DFT results

An In atom (bonded to 5 O; 3.41 Å from the defect) at an O vacancy holding one H (charge +1; as H on metal; the missing O was bonded to 2 Ga and 1 Zn; nearest metals Zn at 2.2 Å, Ga at 2.2 Å, Ga at 2.4 Å, Zn at 2.8 Å and Ga at 3.2 Å) in amorphous form of InGaZnO₄ was studied in r2SCAN (remark: not checked against measurements; a learned potential made the glass; without the cell's charged background, about 0.2 eV higher per unit of positive charge; with the core hole its sign may differ), where its initial-state contribution to the In 1s binding energy shift from the average over In atoms in the defect-free film equals -0.15 eV and its ΔEB(In 1s, initial state) with respect to the same site in the defect-free cell equals 0.08 eV.